First-principles data

| crystal | symmetry | system | method | remark | result |
|---|---|---|---|---|---|
| Au$_2$Hf | I4/mmm | - | DFT (PBEsol) | - | basal-plane ρ$_e$-ph at 300 K 47.63 μΩ·cm; 300 K lattice-scattering resistivity along c 54.52 μΩ·cm; EPC constant λ 0.400; conduction-electron mean free path at 300 K 6.475 nm |
| PdIr | P$\bar{6}$m2 | - | PET-OMAD-S (machine-learned potential) | - | elastic modulus C$_{44}$ 61.63 GPa; Voigt-Reuss-Hill Poisson ratio ν$_{VRH}$ 0.351; aggregate compressional wave velocity V$_P$ 4.858 km/s; aggregate shear-wave velocity V$_S$ 2.326 km/s; Debye temperature (elastic) 321.1 K |
| AlAgSr$_2$ | Amm2 | - | MACE-MPA-0 (machine-learned potential) | - | ΔH$_f$ -0.2 eV per atom |
| ordered BCl$_{0.5}$Br$_{2.5}$ | Pm | under 8 GPa pressure | r2SCAN+D3(BJ) | - | computed direct gap E$_g$,dir 3.430 eV |
| RuBaAs | P4/nmm | (001) biaxial strain, ε = -2% | HSE06 hybrid DFT | - | wavenumber of the lowest-lying optical phonon at the Brillouin zone centre (negative if imaginary) 62.94 cm^-1 |
| InB$_3$Sb$_2$As$_2$ | Cm | - | HLE17 | - | electronic DOS in a window of about ±0.2 eV centered on the Fermi energy 0.171 states/eV per atom |
| GaTi$_2$Sb$_3$ | P$\bar{4}$m2 | - | AM05 | - | electronic DOS in a window of about ±0.2 eV centered on the Fermi energy 0.480 states/eV per atom |
| SnAg$_2$S$_2$Te | Imm2 | - | DFT (PBEsol) | without LO-TO splitting | highest optical phonon frequency at Γ 335 cm^-1 |
| Mg2NiO3 | Immm | -1.5% uniaxial strain along [100], other dimensions held | DFT (PBEsol) | - | highest zone-center phonon frequency of the computed cell 551.8 cm^-1; largest local spin magnetic moment μ$_{spin}$ 1.447 μB; energy difference ΔE with respect to the unstrained lattice 2.203 meV atom⁻¹; uniaxial stress (tension positive) -5.235 GPa |
| AgInSeTe | R3m | - | SG4 | - | volume 30 Å³ per atom |
| Ga$_2$YLaSi$_2$ | P$\bar{3}$m1 | - | DFT (PBEsol) | - | bulk modulus K 83 GPa |
| InLiS$_2$ | I4/mcm | - | DFT (PBEsol) | - | effective mass of electrons 0.27 m_e |